At the LAK ΔSCF on r²SCAN geometries level, an In atom (with a share of the trapped electrons; neighbours O at 2.07, 2.07 and 2.14 Å; nearest metal In at 2.66 Å; 2.84 Å from the defect) at an O vacancy holding one H (charge -1; as H on metal; the missing O was bonded to 1 In, 1 Ga and 1 Zn; nearest metals Zn at 1.5 Å, Ga at 2.0 Å, In at 2.8 Å, In at 3.2 Å and Ga at 3.3 Å) in melt-quenched amorphous InGaZnO₄ (quench rate 270 K/ps) (remark: not checked against measurements; a learned potential made the glass; it may ionize in a larger cell; metals trap two of the electrons, and in HSE06 such forms are almost never as stable as charge +1; without the cell's charged background, about 0.2 eV higher per unit of positive charge) shows a core-level In 3d binding-energy shift (relative to its element's mean in the defect-free film) of -0.54 eV.